Li2MnTi3O8 (P31c); r2SCAN+U, with HSE06's ε∞; highest Γ-point phonon frequency including LO–TO splitting: 796 cm^-1; maximum principal refractive index n_max: 2.15
BaAg(SO₄)₂ (C2/m, No. 12); r2SCAN, with HSE06's ε∞; highest Γ-point phonon frequency including LO–TO splitting: 1308 cm^-1
Mg₂MnF₆ (P3̄1m, No. 162); r2SCAN+U, with HSE06's ε∞; highest Γ-point phonon frequency including LO–TO splitting: 594 cm^-1; static birefringence Δn(0): 0.27
NaYMnWO₆ (P2₁, No. 4); r2SCAN+U, with HSE06's ε∞; highest Γ-point phonon frequency including LO–TO splitting: 858 cm^-1
Ho₃WO₇ (C222₁, No. 20); r2SCAN+U, with HSE06's ε∞; highest Γ-point phonon frequency including LO–TO splitting: 845 cm^-1; maximum principal refractive index n_max: 2.07
Li₄Mn₃Fe₃Sb₂O₁₆ (P1, No. 1); r2SCAN+U, with HSE06's ε∞; highest Γ-point phonon frequency including LO–TO splitting: 751 cm^-1; maximum principal refractive index n_max: 2.13
Cr5O12 (Pbcn); r2SCAN+U, with HSE06's ε∞; highest Γ-point phonon frequency including LO–TO splitting: 1106 cm^-1; maximum principal refractive index n_max: 2.19
SrBiMnFeO₆ (R3, No. 146); r2SCAN+U, with PBEsol+U's ε∞; highest Γ-point phonon frequency including LO–TO splitting: 673 cm^-1
Gd₄Mo₄O₁₁ (Pbam, No. 55); r2SCAN, with PBEsol+U's ε∞; highest Γ-point phonon frequency including LO–TO splitting: 699 cm^-1; maximum principal refractive index n_max: 3.55
Mg₃MnTe₄ (P4̄m2, No. 115); r2SCAN, with PBEsol+U's ε∞; highest Γ-point phonon frequency including LO–TO splitting: 288 cm^-1
Sc₄V₂O₉ (P3̄c1, No. 165); r2SCAN+U, with HSE06's ε∞; highest Γ-point phonon frequency including LO–TO splitting: 746 cm^-1; maximum principal refractive index n_max: 2.13
γ-Fe₂SiO₄; r2SCAN+U, with HSE06's ε∞; highest Γ-point phonon frequency including LO–TO splitting: 949 cm^-1; Reststrahlen band width (Re ε < 0) within 770–1250 cm⁻¹: 123.5 cm^-1
CrP2O7 (P21); r2SCAN+U, with HSE06's ε∞; highest Γ-point phonon frequency including LO–TO splitting: 1267 cm^-1
Sm₂MnTiO₆ (P2₁/c, No. 14); r2SCAN+U, with HSE06's ε∞; highest Γ-point phonon frequency including LO–TO splitting: 681 cm^-1; maximum principal refractive index n_max: 2.19
Ca₄MnSe₅ (I4̄, No. 82); r2SCAN+rVV10, with HSE06's ε∞; highest Γ-point phonon frequency including LO–TO splitting: 268 cm^-1
Ca₂Mo₃O₈ (P1̄, No. 2); r2SCAN+U, with HSE06's ε∞; highest Γ-point phonon frequency including LO–TO splitting: 739 cm^-1; static birefringence Δn(0): 1.01
brunogeierite (Fe₂GeO₄); r2SCAN+U, with PBEsol+U's ε∞; highest Γ-point phonon frequency including LO–TO splitting: 743 cm^-1; Reststrahlen band width (Re ε < 0) within 770–1250 cm⁻¹: 0 cm^-1
Ca2V3O8 (C2/m); r2SCAN+U, with HSE06's ε∞; highest Γ-point phonon frequency including LO–TO splitting: 849 cm^-1; maximum principal refractive index n_max: 2.23
ScV₂O₆ (Cm, No. 8); r2SCAN+U, with HSE06's ε∞; highest Γ-point phonon frequency including LO–TO splitting: 974 cm^-1
Sr₄V₄O₁₁ (C2/m, No. 12); r2SCAN, with HSE06's ε∞; highest Γ-point phonon frequency including LO–TO splitting: 989 cm^-1
Ba₃FeMoO₇ (I4mm, No. 107); r2SCAN+U, with PBEsol+U's ε∞; highest Γ-point phonon frequency including LO–TO splitting: 787 cm^-1
α-NiMoO₄ (C2/m, No. 12); r2SCAN+U, with HSE06's ε∞; highest Γ-point phonon frequency including LO–TO splitting: 1024 cm^-1
monoclinic Eu₂SiO₄; r2SCAN, with HSE06's ε∞; highest Γ-point phonon frequency including LO–TO splitting: 1011 cm^-1
HfVO4 (P2/c); r2SCAN+U, with HSE06's ε∞; highest Γ-point phonon frequency including LO–TO splitting: 849 cm^-1; maximum principal refractive index n_max: 2.41
SrMnTeO6 (P312); r2SCAN, with HSE06's ε∞; highest Γ-point phonon frequency including LO–TO splitting: 730 cm^-1; static birefringence Δn(0): 0.83
FeTiO₃ (Cc, No. 9); r2SCAN+U, with HSE06's ε∞; highest Γ-point phonon frequency including LO–TO splitting: 801 cm^-1; maximum principal refractive index n_max: 2.43
rhombohedral BiFeO₃; r2SCAN+U, with HSE06's ε∞; highest Γ-point phonon frequency including LO–TO splitting: 654 cm^-1; maximum principal refractive index n_max: 2.56
Magnéli phase V₆O₁₁; r2SCAN+U, with HSE06's ε∞; highest Γ-point phonon frequency including LO–TO splitting: 827 cm^-1; maximum principal refractive index n_max: 2.78
CoMn₂O₄ (I4₁/amd, No. 141); r2SCAN+U, with HSE06's ε∞; highest Γ-point phonon frequency including LO–TO splitting: 721 cm^-1; 1/ε∞ − 1/ε_0: 0.114
TiV₃O₉ (Cc, No. 9); r2SCAN+U, with HSE06's ε∞; highest Γ-point phonon frequency including LO–TO splitting: 1018 cm^-1; static birefringence Δn(0): 0.502
FeTi₂O₅ (Cmcm, No. 63); r2SCAN+U, with HSE06's ε∞; highest Γ-point phonon frequency including LO–TO splitting: 860 cm^-1; maximum principal refractive index n_max: 2.30
SrV₄O₁₀ (P1̄, No. 2); r2SCAN+U, with HSE06's ε∞; highest Γ-point phonon frequency including LO–TO splitting: 1036 cm^-1; maximum principal refractive index n_max: 2.28